Calculated properties

[transition-state theory on r2SCAN+rVV10] amorphous SiCN:H dielectric whose H atomic fraction is 39% (represented by Si36N22C28H54), one HF molecule, at one cell's bottleneck, centred 2.02 Å from the nearest atom of the undisturbed glass, closest contact H to H 1.86 Å (remark: not checked against measurements; the glass is a bond-switching model; for the intact gas, which may also react with the glass; a lower path may be missing; uncertain by an order of magnitude or more; a real film may be far more permeable): log10 of the permeability in mol/(m s Pa) (that cell's, dilute gas, 200 °C) = -12.3, log10 of the permeability in mol/(m s Pa) (that cell's, dilute gas, 400 °C) = -12.8
[transition-state theory on r2SCAN+rVV10] hydrogenated a-C containing 36 atom % H (C96H54 supercell), one Kr atom, at one cell's bottleneck, centred 1.64 Å from the nearest atom of the undisturbed glass, closest contact Kr to H 2.14 Å (remark: not checked against measurements; the glass is a bond-switching model; uncertain by an order of magnitude or more; a real film may be far more permeable): log10 of the permeability in mol/(m s Pa) (that cell's, dilute gas, 25 °C) = -54.8, log10 of the permeability in mol/(m s Pa) (that cell's, dilute gas, 200 °C) = -39.9, log10 of the permeability in mol/(m s Pa) (that cell's, dilute gas, 400 °C) = -32.3
[transition-state theory on PBE0-D3(BJ) on r2SCAN+rVV10 geometries] amorphous SiOCN network in which 11% of the atoms are hydrogen (simulation cell Si40O40N18C10H14), one HF molecule (remark: not checked against measurements; the glass is a bond-switching model; may hold only below about 10^0 Pa; for the intact gas, which may also react with the glass; uncertain by an order of magnitude or more; a real film may be far more permeable; in some cells one of the path's saddles is unconfirmed, so the barrier may be too low, or the gas only turns or shifts at the saddle): log10 of the permeability in mol/(m s Pa) (dilute gas, 25 °C, median over 5 cells) = -12.4
[transition-state theory on r2SCAN+rVV10] amorphous Si4O5N2, one CO molecule, at one cell's bottleneck, in a ring of 6 Si, 1 N and 5 O atoms, centred 1.98 Å from the nearest atom of the undisturbed glass, closest contact C to O 2.39 Å (remark: not checked against measurements; a learned potential made the glass; for the intact gas, which may also react with the glass; uncertain by an order of magnitude or more; a real film may be far more permeable): log10 of the permeability in mol/(m s Pa) (that cell's, dilute gas, 25 °C) = -42.4, log10 of the permeability in mol/(m s Pa) (that cell's, dilute gas, 200 °C) = -32.5, log10 of the permeability in mol/(m s Pa) (that cell's, dilute gas, 400 °C) = -27.4, log10 of the permeability in mol/(m s Pa) (that cell's, dilute gas, 900 °C) = -22.1
[transition-state theory on rev-vdW-DF2 on r2SCAN+rVV10 geometries] low-density amorphous SiO2, one CO2 molecule (remark: not checked against measurements; the glass is a bond-switching model; uncertain by an order of magnitude or more; a real film may be far more permeable; in some cells what the saddle joins is unconfirmed, or a lower path may be missing, or the top is approximate, as no saddle converged, or one of the path's saddles is unconfirmed, so the barrier may be too low): log10 of the permeability in mol/(m s Pa) (dilute gas, 200 °C, median over 5 cells) = -13.7, log10 of the permeability in mol/(m s Pa) (dilute gas, 400 °C, median over 5 cells) = -14.0, log10 of the permeability in mol/(m s Pa) (dilute gas, 900 °C, median over 5 cells) = -14.2
[transition-state theory on PBE0-D3(BJ) on r2SCAN+rVV10 geometries] amorphous SiBCN network in which 8% of the atoms are hydrogen (simulation cell Si28B24N54C8H10), one Kr atom (remark: not checked against measurements; the glass is a bond-switching model; may hold only below about 10^5 Pa; uncertain by an order of magnitude or more; a real film may be far more permeable): log10 of the permeability in mol/(m s Pa) (dilute gas, 25 °C, median over 5 cells) = -49.1
[transition-state theory on rev-vdW-DF2 on r2SCAN+rVV10 geometries] organosilicate glass (SiCOH) with CH2 as a quarter of its bridges (modelled as Si32C16O48H32), one NO molecule (remark: not checked against measurements; the glass is a bond-switching model; the search can miss sites where the gas takes an electron or reacts; uncertain by an order of magnitude or more; a real film may be far more permeable): log10 of the permeability in mol/(m s Pa) (dilute gas, 25 °C, median over 5 cells) = -23.8, log10 of the permeability in mol/(m s Pa) (dilute gas, 200 °C, median over 5 cells) = -20.6, log10 of the permeability in mol/(m s Pa) (dilute gas, 400 °C, median over 5 cells) = -18.9
[transition-state theory on r2SCAN+rVV10] amorphous ZrO2, one Ne atom, at one cell's bottleneck, in a ring of 5 Zr and 5 O atoms, centred 1.61 Å from the nearest atom of the undisturbed glass, closest contact Ne to O 2.12 Å (remark: not checked against measurements; a learned potential made the glass; bonds of the glass change; uncertain by an order of magnitude or more; a real film may be far more permeable): log10 of the permeability in mol/(m s Pa) (that cell's, dilute gas, 25 °C) = -67.1, log10 of the permeability in mol/(m s Pa) (that cell's, dilute gas, 200 °C) = -47.4, log10 of the permeability in mol/(m s Pa) (that cell's, dilute gas, 400 °C) = -37.4
[transition-state theory on r2SCAN+rVV10] porous organosilicate glass (SiCOH) with two methyl groups to three Si (modelled as Si27C18O45H54), one HF molecule, at one cell's bottleneck, centred 2.59 Å from the nearest atom of the undisturbed glass, closest contact H to O 2.27 Å (remark: not checked against measurements; the glass is a bond-switching model; may hold only below about 10^4 Pa; a lower path may be missing; uncertain by an order of magnitude or more; a real film may be far more permeable): log10 of the permeability in mol/(m s Pa) (that cell's, dilute gas, 25 °C) = -10.0
[transition-state theory on r2SCAN+rVV10] amorphous silicon oxycarbide with 9% C and no H (modelled as Si42C10O64), one HCl molecule (remark: not checked against measurements; the glass is a bond-switching model; for the intact gas, which may also react with the glass; uncertain by an order of magnitude or more; a real film may be far more permeable; in some cells the top is approximate, as no saddle converged): log10 of the permeability in mol/(m s Pa) (dilute gas, 200 °C, median over 5 cells) = -23.2, log10 of the permeability in mol/(m s Pa) (dilute gas, 400 °C, median over 5 cells) = -21.0, log10 of the permeability in mol/(m s Pa) (dilute gas, 900 °C, median over 5 cells) = -18.7
[transition-state theory on rev-vdW-DF2 on r2SCAN+rVV10 geometries] PSG with a cation fraction P/(P + Si) of 1/9 (model Si32P4O74), one CO molecule (remark: not checked against measurements; the glass is a bond-switching model; uncertain by an order of magnitude or more; a real film may be far more permeable; in some cells what the saddle joins is unconfirmed, or the top is approximate, as no saddle converged): log10 of the permeability in mol/(m s Pa) (dilute gas, 25 °C, median over 5 cells) = -31.7, log10 of the permeability in mol/(m s Pa) (dilute gas, 200 °C, median over 5 cells) = -25.8, log10 of the permeability in mol/(m s Pa) (dilute gas, 400 °C, median over 5 cells) = -22.7, log10 of the permeability in mol/(m s Pa) (dilute gas, 900 °C, median over 5 cells) = -19.5
[transition-state theory on r2SCAN+rVV10] a-Al3O3N, one H2 molecule, at one cell's bottleneck, in a ring of 5 Al, 2 N and 3 O atoms, centred 1.67 Å from the nearest atom of the undisturbed glass, closest contact H to O 1.71 Å (remark: not checked against measurements; a learned potential made the glass; bonds of the glass change; for the intact gas, which may also react with the glass; uncertain by an order of magnitude or more; a real film may be far more permeable): log10 of the permeability in mol/(m s Pa) (that cell's, dilute gas, 25 °C) = -53.7, log10 of the permeability in mol/(m s Pa) (that cell's, dilute gas, 200 °C) = -39.0, log10 of the permeability in mol/(m s Pa) (that cell's, dilute gas, 400 °C) = -31.5
[transition-state theory on r2SCAN+rVV10] amorphous Si40O70 (SiOₓ, x = 1.75), one Ar atom, at one cell's bottleneck, in a ring of 7 Si and 7 O atoms, centred 1.89 Å from the nearest atom of the undisturbed glass, closest contact Ar to O 2.57 Å (remark: not checked against measurements; the glass is a bond-switching model; uncertain by an order of magnitude or more; a real film may be far more permeable): log10 of the permeability in mol/(m s Pa) (that cell's, dilute gas, 200 °C) = -30.3, log10 of the permeability in mol/(m s Pa) (that cell's, dilute gas, 400 °C) = -25.4, log10 of the permeability in mol/(m s Pa) (that cell's, dilute gas, 900 °C) = -20.4
[transition-state theory on r2SCAN+rVV10] organosilica glass (SiCOH) with equimolar CH3 and Si (model composition Si22C22O33H66), one HF molecule, at one cell's bottleneck, centred 1.2 Å from the nearest atom of the undisturbed glass, closest contact H to O 1.58 Å (remark: not checked against measurements; the glass is a bond-switching model; may hold only below about 10^3 Pa; one of the path's saddles is unconfirmed, so the barrier may be too low; a lower path may be missing; uncertain by an order of magnitude or more; a real film may be far more permeable): log10 of the permeability in mol/(m s Pa) (that cell's, dilute gas, 25 °C) = -12.0
[transition-state theory on r2SCAN+rVV10] hydrogenated amorphous silicon, with 10% H (modelled as H12Si108), one H2O molecule (remark: not checked against measurements; a learned potential made the glass; may hold only below about 10^4 Pa; for the intact gas, which may also react with the glass; uncertain by an order of magnitude or more; a real film may be far more permeable; in some cells the gas is partly an ion, which semilocal DFT favours, or a lower path may be missing, or what the saddle joins is unconfirmed, or one of the path's saddles is unconfirmed, so the barrier may be too low): log10 of the permeability in mol/(m s Pa) (dilute gas, 25 °C, median over 5 cells) = -59.9
[transition-state theory on r2SCAN+rVV10] FSG dielectric (SiOF) with [F] = 7 at.% (Si36F8O68), one NH3 molecule, at one cell's bottleneck, in a ring of 8 Si and 8 O atoms, centred 1.71 Å from the nearest atom of the undisturbed glass, closest contact H to O 2.15 Å (remark: not checked against measurements; the glass is a bond-switching model; may hold only below about 10^5 Pa; a lower path may be missing; uncertain by an order of magnitude or more; a real film may be far more permeable): log10 of the permeability in mol/(m s Pa) (that cell's, dilute gas, 25 °C) = -24.7